{"compound": "orthorhombic La₂Pd₂RhSn₃Y", "space_group": "Amm2, orthorhombic", "system": "(010) slab, 13.1 Å thick film", "method": "HISS", "work function [eV]": 2.6}
{"compound": "monoclinic AlGaIn₂P₃Sb", "space_group": "Pm, monoclinic", "method": "DFT (PBEsol)", "average volume per atom [Å3/atom]": 25}
{"compound": "tetragonal PdPt₂", "space_group": "I4/mmm, tetragonal", "system": "(110) slab, 5.9 Å thick film", "method": "DFT-LDA", "remark": "doubtful: it includes the strain energy of another functional's geometry", "specific surface energy [J/m2]": 2.4}
{"compound": "tetragonal AlGaS₄Zn", "space_group": "I-4, tetragonal", "system": "Bi on the Zn site, 1 of 5 replaced", "method": "r2SCAN meta-GGA", "calculated largest eigenvalue gap in the neighborhood of the Fermi level [eV]": 1.830, "calculated HOMO-LUMO gap [eV]": 0.607}
{"compound": "orthorhombic Nb₅Sn", "space_group": "Cmmm, orthorhombic", "system": "(100) slab, 4.6 Å thick film", "method": "HSE03", "near-Fermi-level density of states (DOS, window half-width ≈ 0.2 eV) [states/eV per atom]": 0.664}
{"compound": "HfSSe", "space_group": "C2/m", "system": "sheet, 3 layers", "method": "r²SCAN+D3(BJ)", "cleavage energy [J/m2]": 0.3}
{"compound": "delafossite copper indium oxide", "method": "PBEsol+D3(BJ)", "calculated largest eigenvalue gap in the neighborhood of the Fermi level [eV]": 0.347, "calculated HOMO-LUMO gap [eV]": 0.347}
{"compound": "tetragonal Mg₂N₄SiSn", "space_group": "I-42m, tetragonal", "system": "In on the Si site, 1 of 5 replaced", "method": "HSE06 hybrid DFT", "calculated largest eigenvalue gap in the neighborhood of the Fermi level [eV]": 2.527, "calculated HOMO-LUMO gap [eV]": 0.000}
{"compound": "rhombohedral AuBa₂ClO₂", "space_group": "R-3m, rhombohedral", "system": "Br on the Cl site, 1 of 7 replaced", "method": "r2SCAN meta-GGA", "substitution energy E_sub [eV]": 0.4}
{"compound": "tetragonal Ag₃Cu₄", "space_group": "I4mm, tetragonal", "system": "Zn on the Cu site (site 2 of 4), 25% Zn-doped", "method": "mBEEF", "near-Fermi-level density of states (DOS, window half-width ≈ 0.4 eV) [states/eV per atom]": 0.285}
{"compound": "tetragonal AgMg₆Rh", "space_group": "I4/mmm, tetragonal", "method": "PET-OMat-S (machine-learned potential)", "bulk elastic modulus [GPa]": 51}
{"compound": "LiTlSe2", "space_group": "I-42d", "system": "(110) surface, 10.5 Å film", "method": "vdW-DF3-opt1", "calculated minimum vertical band gap [eV]": 1.204}